crystal; case; theory; remark; lowest of the three Cl normal-mode frequencies in a rigid host [cm^-1]; wavenumber ν̃ of the second highest of three localised chlorine vibrations in a static lattice [cm^-1]; Cl vibrational frequency (highest of three modes, frozen lattice) [cm^-1]
subsurface interstitial Cl under the Si-terminated hexagonal MoSi2(10-11) surface; 1.4 Cl atoms/nm², most stable site 2.15 to 4.3 Å deep; rev-vdW-DF2; metastable, as a structure with a displaced host atom lies over 1 eV lower; 254; 363; 467